Computed values

crystal & space group & system & functional & remark & result \\
\hline
Mg at the Σ7 (321)[-111] symmetric tilt grain boundary in bcc Mo & - & substituting for Mo, 5.38 solute atoms per nm² & LAK + Landauer transport & the same calculation in r2SCAN missed its lab check on pure metals' clean boundaries; the solute changed the boundary's structure; may not be converged & additional specific resistance due to the solute 0.318 fΩ m²; AR 1.12 fΩ m²; mean probability of electron backscattering at the interface 56.2 %; G/A (Landauer) 0.5019 ×10¹⁵ S/m² \\
Pd_4 on O-terminated TiN(111), O filling every site of the next N layer & - & lowest-energy isomer identified, without surface reaction & r2SCAN+rVV10 & this method missed its lab check; this method wrongly makes the bulk metal magnetic; an idealized termination & ΔE per atom relative to bulk metal 1.89 eV \\
hydroxylated hexagonal La$_{2}$O$_{3}$(0001) with 10.0 × 10¹⁴ OH per cm² & - & band of the antisymmetric Hf-O stretch of O bonded to Hf and three La (mixed with the antisymmetric La-O stretch of O bonded to Hf and three La; one mode per cell) at the reacting site after the step O-H* + O-HfCl3* → (O)2HfCl2* + HCl (earlier: HfCl4 binds at O-H and loses Cl as HCl), 1.2 nm² per periodic cell & PBEsol & one of several forms of this termination; the product may have lower forms & ⟨d⟩ of the stretching bonds 2.031 Å \\
Al segregant at the O-terminated Cu(111)/α-Al$_{2}$O$_{3}$(0001) coincidence interface & - & substitutional at the Cu site under greatest compression, 0.72 nm² per solute, 13:4 supercell matching, rotation 13.9°, in-plane strain in Al$_{2}$O$_{3}$ of -4.2% and -4.2% & r2SCAN & not checked against measurements; an idealized interface, with no sites tried inside the Al2O3; a lower, rearranged form isn't counted; it has slipped into the other material's first layer; the host has moments that may be an artifact & solute binding energy relative to a substitutional site in bulk Cu, negative if bound -3.74 eV \\
α-cristobalite SiO$_{2}$(101) with 4.9 NH$_{2}$ per nm² & - & etch step (*O)3Si(NH2) + HCl(g) → (*O)3SiCl + NH3(g) (HCl replacing NH2), A$_{cell}$ = 1.63 nm² & transition-state theory on r2SCAN+rVV10 & this method missed its lab check on barriers; a higher saddle may lie on the way; a lower path may exist; the saddle covers only a later part of the step; the surface is metastable, as it has a lower form & decadic logarithm of the barrier-crossing frequency per vacant site in s⁻¹ from the gas at 1 Torr and 250 °C -3.1; decadic logarithm of the barrier-crossing frequency per vacant site in s⁻¹ from the gas at 1 Torr and 600 °C -0.7 \\
gallium(III) nitride & - & boron–zinc complex (B$_{\mathrm{Ga}}$–Zn$_{\mathrm{Ga}}$), charge 0, spin 1/2, about C1 symmetry, nucleus: N with 4 Ga at 1.94 to 1.96 Å, 2.98 Å from the atom with the most spin & r2SCAN on HSE06 geometries & - & ¹⁴N quadrupole coupling constant e²qQ/h -0.14 MHz; N↑ − N↓ in the atom's Voronoi cell 0.052 electrons \\
pristine Cu$_{2}$O (111) facet & - & Ru atom (bonded to 10 C) of intact adsorbed Ru(EtCp)2, areal coverage of 0.81 per square nanometer & PBEsol ΔSCF on r2SCAN+rVV10 geometries & not checked against measurements; another termination may be more stable; the surface is metastable, as it has a lower form; less sure, as electrons probably drifted into a level that the hole pulls down; less sure for a transition metal in a compound & core-level Ru 3d5/2 binding-energy shift (relative to Ru bonded to 10 C in gaseous Ru(EtCp)2) 0.05 eV \\
the reaction Ti(CH3)Cl3* → Ti(CH2)Cl3* + H* on Al-terminated γ-TiAl(110) precovered with 6.6 C2H5 per nm² & - & 1.37 nm² cell & optB88-vdW//rev-vdW-DF2 & the same calculation in rev-vdW-DF2 missed its lab check on clean surfaces' barriers; the surface itself rearranges; the layer rearranges into a higher form than its reference, and a lower one may exist; may include a further rebuilding of the surface & TS energy vs. gas-phase reactant 2.22 eV \\
amorphous-phase Y$_{2}$Si$_{2}$O$_{7}$ & - & reaction Si-O + HF → Si-F + H-O of one molecule with one Si-O bond, at one Si–O bond, 1.57 Å long, picked to give a low transition state, the attacked Si bound to 4 O and the leaving O bound to 1 Si and 2 Y at 125° and 140° to the bond, once reacted & r2SCAN+rVV10 & a learned potential made the glass; other bonds change too; the attacked bond doesn't fully break & interatomic distance from the attacked Si center to the leaving-group O 1.63 Å; Si–F_mol distance at the attacked Si 1.80 Å; separation of the migrating hydrogen from the molecule-derived fluorine 2.02 Å; d(O_leaving–H_transferred) 1.04 Å \\
sapphire (Al2O3) & - & Bi on Al's site, net spin 1 μB at charge +1 and 0 μB at charge 0 & r2SCAN & such values missed their lab check & FWHM at 0 K of the luminescence from electron capture by a centre of charge +1 0.64 eV; emission FWHM at 0 K for hole capture in charge state 0 0.59 eV \\
SiH2(NHtBu)2 adsorbed on fluorinated rutile SnO2(110), with 4.7 terminal F and 4.7 bridging F per nm² & - & non-dissociative adsorption, θ = 0.58 nm⁻² & r2SCAN+rVV10 & the gap nearly closes, so it's sensitive to the cell and method; at best metastable, as a reacted form is lower in r2SCAN+rVV10 & non-local dispersion part of the adsorption energy -0.52 eV \\
GaAl3P4 & P-43m & Sn on P's site, an ordered alloy, with the pure elements as reservoirs & r2SCAN with HSE06 band edges & not checked against measurements & defect formation energy at mid-gap 3.27 eV; defect charge state q (E$_{F}$ at midgap) -1 e \\
aluminum nitride & - & boron–zirconium complex (B$_{\mathrm{Al}}$–Zr$_{\mathrm{Al}}$), charge state +1 & r2SCAN & such values missed their lab check, which had only other elements & Al 2p XPS binding energy shift from the pristine host (initial-state approximation, one atom 2.6 Å away from the defect center) 0.59 eV; Al 2p XPS binding energy shift from the pristine host (initial-state approximation, one atom 3.4 Å away from the defect center) 0.44 eV; initial-state Al 2p core-level binding energy shift relative to the pristine crystal, averaged over 2 atoms at 4.0 Å from the defect center (lower value of 2 inequivalent site types at that distance) 0.38 eV; initial-state ΔE$_{B}$(Al 2p) w.r.t. perfect crystal (one atom at r = 4.0 Å from defect center, higher-valued of 2 site types at this r) 0.43 eV; Al 2p XPS binding energy shift from the pristine host (initial-state approximation, one atom 4.6 Å away from the defect center) 0.30 eV \\
Mo2C & Pbcn & Cd migration by the vacancy mechanism, on Mo's site, paired with a vacancy of Mo, axes a < c < b, rich limits set by the pure elements or spontaneous vacancies, ignoring other compounds & RPBE on r2SCAN geometries & the same calculation in r2SCAN missed its lab check; diffusion in real samples may be far faster & activation energy for diffusion including vacancy formation in the molybdenum-rich limit 4.96 eV; activation energy for diffusion including vacancy formation in the carbon-rich limit 4.69 eV \\
amorphous AlOF & - & ligand transfer F* + AlCl3 → Cl* + AlFCl2, which hands Cl to a top Al atom (originally bonded to 4 F and 2 O), 1.39 nm² cell & rev-vdW-DF2//r2SCAN+rVV10 & not checked against measurements; one site of one small amorphous model; the starting site has a lower form & E$_{ads}$ before reaction (negative = bound) -1.45 eV; energy change of reaction, separated reactants to products after desorption 0.08 eV; energy of reaction from the isolated reactants to the adsorbed products, without desorption -1.44 eV; energy of the desorbed gaseous product relative to its adsorbed state 1.51 eV \\
Rh(CH$_{2}$CHCH$_{2}$)(CH$_{2}$CHCH) adsorbed on the I-precovered (3.0 nm⁻²), Al/Rh-terminated RhAl(110) surface & - & slab cell with a surface area of 1.01 nm² & RPBE//rev-vdW-DF2 & the same calculation in rev-vdW-DF2 missed its lab check on clean surfaces & formation energy (reference species: Rh(s), CH$_{4}$(g), H$_{2}$(g)) 7.60 eV; change in adsorption energy relative to the clean surface (positive = weaker binding) 0.67 eV \\
gallium(III) arsenide & - & boron-on-arsenic substitution (B$_{\mathrm{As}}$), charge -2, Td symmetry, local vibrational mode: the only one, 3-fold degenerate & RPBE at r2SCAN's lattice & - & harmonic vibrational frequency (64-site supercell, single k-point) 590 1/cm \\
reaction hfac* → CF2C(O)CHC(CF3)O* + F* on Al/Cu-terminated η2-CuAl(001) (axes b < c < a) & - & hfac: hexafluoroacetylacetonate & rev-vdW-DF2 & not checked against measurements & ΔE$_{rxn}$ (species adsorbed separately) -1.87 eV \\
bulk Fe2O3 & R-3c & etch reaction 1/2 Fe2O3(s) + 3 HCOOH(g) → Fe(HCOO)3(g) + 1.5 H2O(g) & r2SCAN+rVV10 & the last uptake includes an O atom's return to its site & energy of the overall reaction per atom removed 0.92 eV \\
W(001)/orthorhombic Hf$_{0.5}$Zr$_{0.5}$O$_{2}$/W(001) stack with 6.0 extra O atoms per nm² & - & W atom (bonded to 2 O at 2.05 to 2.07 Å and 6 W at 2.69 to 3.23 Å; bonded to the added O; in the electrode's outer plane that the polarization points towards) at interstitial O (1.9 Å into the orthorhombic Hf0.5Zr0.5O2 from the electrode's outer plane that the polarization points towards) in a stack & LAK ΔSCF on r2SCAN geometries & atoms' shifts narrowly missed their lab check; one small model of the interface; the stack has a lower, rebuilt form; includes a wider rearrangement of the stack & W 4f7/2 core-electron binding energy (CEBE) from the Fermi level, with one-line calibration to experiment 31.50 eV; shift in the tungsten 4f binding energy from its average in the interior of the electrode in the structure without the defect 0.46 eV \\
rutile germanium oxide & - & arsenic–silicon complex (As$_{\mathrm{Ge}}$–Si$_{\mathrm{Ge}}$), charge state -1 & r2SCAN & such values missed their lab check & Ge 2p XPS binding energy shift from the pristine host (initial-state approximation, one atom 4.3 Å away from the defect center) -0.21 eV; Ge 2p XPS binding energy shift from the pristine host (initial-state approximation, one atom 4.4 Å away from the defect center) -0.50 eV \\
amorphous In-Ga-Zn oxide (In:Ga:Zn = 2:3:1) & - & In atom (neighbours O at 2.07, 2.19, 2.24, 2.29, 2.48 and 2.63 Å; H at 1.91 Å; nearest metal Ga at 3.20 Å; 1.91 Å from the defect) at an O vacancy holding one H (charge +1; as H on metal; the missing O was bonded to 3 In and 1 Ga; nearest metals In at 2.3 Å, In at 2.4 Å, Ga at 2.4 Å, In at 2.5 Å and Ga at 2.8 Å) & r2SCAN ΔSCF & not checked against measurements; a learned potential made the glass; without the cell's charged background, about 0.2 eV higher per unit of positive charge & indium 3d core-level binding energy minus its mean value in the film without defects 0.07 eV \\
non-crystalline In–Ga–Zn oxide with [In]:[Ga]:[Zn] = 3:1:1 & - & Zn atom (with a share of the trapped electrons; neighbours O at 1.98, 2.02 and 2.06 Å; nearest metal In at 2.55 Å; 1.66 Å from the defect) at an O vacancy holding one H (charge -1; as H on metal; the missing O was bonded to 2 In and 2 Zn; nearest metals Zn at 1.7 Å, In at 1.9 Å, Zn at 2.2 Å, In at 2.4 Å and Zn at 3.3 Å) & HSE06 on r2SCAN geometries & such values missed their lab check; a learned potential made the glass; it may ionize in a larger cell; metals trap two of the electrons, and in HSE06 such forms are almost never as stable as charge +1 & ⁶⁷Zn quadrupole coupling constant (C_Q) 12.5 MHz; electric field gradient asymmetry parameter 0.80 \\
non-crystalline In–Ga–Zn oxide with [In]:[Ga]:[Zn] = 5:1:3 & - & O atom (bonded to 3 In and 1 Zn; 3.61 Å from the defect) at an O vacancy (charge +2; the missing O was bonded to 1 In and 3 Zn; nearest metals Zn at 2.2 Å, In at 2.2 Å, Zn at 2.3 Å, Zn at 2.3 Å and In at 2.8 Å) & HSE06 on r2SCAN geometries & such values missed their lab check; a learned potential made the glass & ¹⁷O quadrupolar coupling constant C_Q 2.27 MHz \\
InGaZnO$_{4}$ (space group R3m) doped with 1.4×10²¹ cm⁻³ La on 11.1% of the Zn sites & - & crystalline, Ga and Zn in distinct layers, ordered neutral dopants, lattice constants fixed at pristine r2SCAN values, SOC neglected & LAK on r2SCAN geometries & not checked against measurements & doping-induced valence band edge shift (aligned at the host cores) -0.186 eV; spectral weight P$_{Km}$(k) of the valence band edge state 79 %; atom-projected weight of La at the valence band edge E$_{V}$ 0.4 %; doping-induced conduction band edge shift (aligned at the host cores) 0.053 eV; Bloch spectral weight of the CB edge 94 %; fraction of the conduction band edge state on lanthanum 0.8 % \\
bare rutile TiO$_{2}$(110) & - & recoil ejection of O from the surface, topmost O, bonded to 2 Ti atoms of the slab, initial velocity along the outward normal, 1.15 nm² supercell, T = 0 K & RPBE on r2SCAN geometries & not checked against measurements & single-point removal energy of neutral O with no geometry optimization 7.58 eV \\
short-circuited CoAl(110)/ZrO$_{2}$(001)/CoAl(110) capacitor with a ferroelectric Pca2_1 film & - & 8 cation planes thick, CsCl-type CoAl strained to fit the film, abrupt single-domain model, polarization counted from cubic fluorite, polarized from bottom to top, with one O moved from the film's outermost layer into the electrode at the bottom interface, one per 80 Å², neutral cell, planes counted from the interface that the polarization points away from & r2SCAN+rVV10 & not checked against measurements; the electrode is strained by up to 6.5% & PDOS of cation plane 7 at the Fermi level 0.0039 per eV per cation; PDOS of cation plane 8 at the Fermi level 0.066 per eV per cation \\
N$_{2}$H$_{4}$(ads) on NH-precovered Ru(10$\bar{1}$5) with a NH areal density of 8.9 × 10^14 cm⁻² & - & slab cell with a surface area of 1.35 nm² & rev-vdW-DF2 & this method missed its lab check on clean surfaces & adsorption energy (negative values indicate binding) -1.07 eV; change in adsorption energy relative to the clean surface (positive = weaker binding) 0.97 eV \\
CN adsorbed on Rh(100) & - & - & rev-vdW-DF2 & this method missed its lab check & energy of formation from CH$_{4}$(g), NH$_{3}$(g) and H$_{2}$(g) 1.44 eV \\
4H-SiC & P63mc & Cl on C's site next to interstitial H, on the hexagonal site of C, net spin 1 μB at charge +1 and 0 μB at charge 0, in a metastable form at charge +1 & HISS & from an extrapolated curve; such barriers missed their lab check, and real ones can be far lower & ΔE$_{b}$ for hole capture, q = 0 (classical, from potential energy curves along the configuration coordinate) 2.42 eV \\
platinum & Fm$\bar{3}$m & Ga solute substituting for Pt at the 60° dislocation with Burgers vector 1/2⟨110⟩, b = 1/2⟨110⟩, ξ ∥ ⟨110⟩, (111) glide plane, defect repeated periodically every 8.3 Å along the line & PBEsol & - & shortest interatomic distance to Ga at the core 2.54 Å; Löwdin atomic charge of Ga at the dislocation core -0.66 e; distance of the lowest-energy site from the dislocation core centre 2.2 Å; excess Voronoi volume of the lowest-energy site, evaluated in the undecorated dislocation core 7.7 % \\
rhenium & P6$_{3}$/mmc & freestanding (0001) thin film (t = 2.9 nm), 13-layer slab at 300 K, current in the [11$\bar{2}$0] direction & RPBE on rescaled r2SCAN geometries & not checked against measurements; a lower magnetic state may have been missed & ballistic conductance per unit width for a Fermi level shift of -0.2 eV 46.1 G₀/nm; ballistic conductance per unit width for a Fermi level shift of -0.1 eV 43.1 G₀/nm; ballistic conductance per unit width for a Fermi level shift of +0.1 eV 38.5 G₀/nm; ballistic conductance per unit width for a Fermi level shift of +0.2 eV 37.8 G₀/nm \\